Simulation summary

According to r2SCAN, LaMg2Rh2 in I4/mmm has a plasma energy of 4.16 eV, an rms electron group velocity at EF of 5.56 ×10⁵ m/s, a ρ0 × λ of 17.0 ×10⁻¹⁶ Ω m², a minimum plasma energy ħω_p of 3.57 eV, a max. plasma freq. of 5.13 eV and a figure of merit ρλ along the optimal transport axis of 11.4 ×10⁻¹⁶ Ω m². According to r2SCAN, SrLaAu₂ in P4/mmm, #123 has a plasma energy of 5.58 eV, an rms electron group velocity at EF of 6.40 ×10⁵ m/s, a ρ0 × λ of 10.7 ×10⁻¹⁶ Ω m², a minimum plasma energy ħω_p of 5.48 eV, a max. plasma freq. of 5.77 eV and a figure of merit ρλ along the optimal transport axis of 10.1 ×10⁻¹⁶ Ω m². At the r2SCAN level, SrPd₅Si₃ in Cmcm, #63 shows a plasma energy of 3.45 eV, an rms electron group velocity at EF of 4.76 ×10⁵ m/s, a ρ0 × λ of 20.7 ×10⁻¹⁶ Ω m², a minimum plasma energy ħω_p of 3.03 eV, a max. plasma freq. of 3.99 eV and a figure of merit ρλ along the optimal transport axis of 16.3 ×10⁻¹⁶ Ω m². At the r2SCAN level, YPdGe₃ in Cmmm, #65 shows a plasma energy of 4.28 eV, an rms electron group velocity at EF of 7.45 ×10⁵ m/s, a ρ0 × λ of 21.4 ×10⁻¹⁶ Ω m², a minimum plasma energy ħω_p of 2.39 eV, a max. plasma freq. of 5.06 eV and a figure of merit ρλ along the optimal transport axis of 15.2 ×10⁻¹⁶ Ω m².